According to GFN1-xTB (tight binding), Mo2S7SeW2 [P3m1] (biaxial ε∥ = -0.75%, (0001) plane) (remark: doubtful: it relaxed to a cell whose proportions differ from the given one's by over 8%; without LO-TO splitting) has a highest zone-center phonon frequency of 449 cm-1.
According to MACE-MPA-0 (machine-learned potential), BMg3N3 [P6_3/m] (remark: without LO-TO splitting) has a highest zone-center phonon frequency of 873 cm-1.
At the PET-MAD-S 1.6 (machine-learned potential) level, IrSr2Zn [Amm2] (remark: without LO-TO splitting) shows a highest zone-center phonon frequency of 204 cm-1.
At the PBEsol level, Li5O5V [C2/m] (remark: without LO-TO splitting) shows a highest zone-center phonon frequency of 691 cm-1.
At the BEEF-vdW level, CoZr2 [I4/mcm] (remark: without LO-TO splitting) shows a highest zone-center phonon frequency of 197 cm-1.
According to SG4, Ag2MgSiTe4 [I-42m] (remark: without LO-TO splitting) has a highest zone-center phonon frequency of 352 cm-1.
At the HSE06 level, BaGePRu2 [I4mm] (remark: without LO-TO splitting) shows a highest zone-center phonon frequency of 378 cm-1.
According to MACE-MPA-0 (machine-learned potential), CaF2-type NiSi2 (biaxial ε∥ = +1.2%, (111) plane) (remark: without LO-TO splitting) has a highest zone-center phonon frequency of 275 cm-1.
According to PBEsol, Mo2NiPt [Pmm2] (remark: without LO-TO splitting) has a highest zone-center phonon frequency of 243 cm-1.
According to r2SCAN, GeO4Ti [C2/m] (remark: without LO-TO splitting) has a highest zone-center phonon frequency of 824 cm-1.
At the GAM level, AgBaBiSr [F-43m] (at 4 GPa) (remark: without LO-TO splitting) shows a highest zone-center phonon frequency of 114 cm-1.
At the rigid-ion Morse (force field) level, thortveitite-type Ge2O7Sc2 [C2/m] (biaxial ε∥ = -1.5%, (100) plane) (remark: without LO-TO splitting) shows a highest zone-center phonon frequency of 1065 cm-1.